First-principles data

We ran r2SCAN+D3(BJ) on the neutral point defect Vac_{Ru} (11-fold site) in hexagonal P4Ru6Zr in P-6m2 (supercell size: 33 atoms, reference: pure elements) and found that its formation enthalpy is 1.70 eV.